Calculations on CdZn2Se3 [Cc] with r²SCAN+rVV10 yield an elastic stiffness constant C46 of -9.0 GPa.

With DFT (r2SCAN), we obtain for L21 Cu2ZnAl [Fm-3m] (remark: metallic, and in good metals electrons carry most of the heat) a Wiedemann–Franz estimate of κe at room temperature of 180 W m⁻¹ K⁻¹, a ratio of bulk modulus to shear modulus of 2.56, a longitudinal speed of sound of 5.38 km/s, a transverse sound velocity of 2.73 km/s, a Debye sound velocity vD of 3.05 km/s, a θD of 391 K and a glass limit of κ_lat of 1.1 W m⁻¹ K⁻¹.

Calculations on RbAcS2 [R-3m] with hybrid DFT (HSE06) yield a theoretical VBM–CBM gap of 3.75 eV.

With r²SCAN+U, we obtain for BaNiCr2O8 [R-3] a formation energy per atom of -2.01 eV/atom.

Calculations on sudburyite (PdSb) [P63/mmc] with DFT (r2SCAN) yield a spectral reflectance R(λ) at 450 nm of 58 %, a spectral reflectance R(λ) at 550 nm of 72 %, a spectral reflectance R(λ) at 633 nm of 73 % and a spectral reflectance R(λ) at 650 nm of 74 %.

Calculations on Li8Mn2Pa2O11 [P1] with r²SCAN+U yield a conduction-band effective mass of 4.50 m_e.

Calculations on Hf4InSnN2 [P-6m2] with DFT (r2SCAN) (remark: metallic, and in good metals electrons carry most of the heat) yield a Wiedemann–Franz estimate of κe at room temperature of 29 W m⁻¹ K⁻¹, a ratio of bulk modulus to shear modulus of 1.76, a longitudinal speed of sound of 4.79 km/s, a transverse sound velocity of 2.72 km/s, a Debye sound velocity vD of 3.03 km/s, a θD of 353 K and a glass limit of κ_lat of 0.87 W m⁻¹ K⁻¹.

With r²SCAN+rVV10, we obtain for KCd4SbP2 [R-3m] a N(EF) with SOC of 0.002 per eV per atom.

With r²SCAN+rVV10, we obtain for NO3Br [P212121] an average N Bader charge of 0.89 e, an average Br Bader charge of 0.43 e and an average O Bader charge of -0.44 e.

With DFT (r2SCAN), we obtain for Sr2AuSi [P21/m] a N(EF) with SOC of 0.53 per eV per atom.

Calculations on VNiGa2 [P4/mmm] with DFT (r2SCAN) yield a density of states at the Fermi level of 0.52 per eV per atom.

With r²SCAN+U, we obtain for Sr2GaUO6 [P21/c] a formation energy per atom of -3.15 eV/atom.

With hybrid DFT (HSE06), we obtain for CsRbCoCl4 [P21/m] a theoretical minimum direct band gap of 4.70 eV.

Calculations on Mg2CuZn2 [Cmc21] with DFT (r2SCAN) yield a mean atoms-in-molecules (AIM) basin volume for Mg of 6.6 Å³, a mean atoms-in-molecules (AIM) basin volume for Cu of 23.1 Å³ and a mean atoms-in-molecules (AIM) basin volume for Zn of 22.5 Å³.

Calculations on Ba2Pd4AuIn3 [P-4m2] with DFT (r2SCAN) yield an unscreened intraband plasma energy of 4.22 eV, a smallest principal value of unscreened ħω_p of 3.00 eV, a lowest-energy plasmon of 9.35 eV, a Q_LSP (−ε′/ε″) at 633 nm of 0.73, a solar absorptivity of the opaque material of 37 % and a visible light transmittance of a 10 nm film of 42 %.

With r²SCAN+rVV10, we obtain for Sr3Y3MgS8 [R-3m] a bulk modulus B of 67 GPa.

Calculations on Sc6CrBi2 [P-62m] with DFT (r2SCAN) yield an elastic shear modulus of 43.3 GPa, a Young's modulus of 106 GPa, a Poisson's ratio ν of 0.23, a density of 5.72 g/cm3, an inverse volume compressibility of 64.1 GPa and a universal elastic anisotropy index of 0.09.

Calculations on BaSr3Pu2N6 [C2/m] with hybrid DFT (HSE06) yield a theoretical minimum direct band gap of 1.53 eV.

Calculations on CrF5 [Pbcm] with r²SCAN+U+rVV10 yield an elastic stiffness constant C11 of 20.9 GPa, an elastic stiffness constant C12 of 12.5 GPa, an elastic stiffness constant C13 of 13.2 GPa, an elastic stiffness constant C22 of 22.3 GPa, an elastic stiffness constant C23 of 12.1 GPa and an elastic stiffness constant C33 of 52.3 GPa.

Calculations on K2Pb3Cl8 [C2/m] with r²SCAN+rVV10 yield a chlorine 3p band centre (filled states only, valence band top at zero) of -1.65 eV.

Calculations on Li2In2TeSe3 [C2] with r²SCAN+rVV10 shifted to the HSE06 gap yield a zero-frequency electronic refractive index of 2.41, a high-frequency dielectric constant of 5.81, an optical constant n at 589 nm of 2.63, a double refraction at long wavelengths of 0.018, an optical anisotropy Δn (589 nm) of 0.024 and a direct-transition absorption onset at α = 1 × 10⁴ cm⁻¹ of 2.50 eV.

With DFT (r2SCAN), we obtain for TlCdZrF7 [Cmcm] an energy above the convex hull of 2 meV per atom, an energy of cohesion of 4.69 eV/atom, a density of 5.58 g/cm3 and a formation energy with SOC of -3.171 eV/atom.

With r²SCAN+rVV10, we obtain for Na2ThPuTe4 [P2/m] a N(EF) with SOC of 0.53 per eV per atom.

Calculations on Co5Ga [C2/m] with DFT (r2SCAN) yield a cell volume per atom of 11.3 A^3/atom.